Simulation summary

α-Nd2S3, (013) facet
functional: band alignment (HSE06, as a correction to r2SCAN+rVV10)
remark: about 1.6 eV less on a face of like energy
HSE06 limiting driving force for water splitting at pH 7 on the most stable surface: -0.09 eV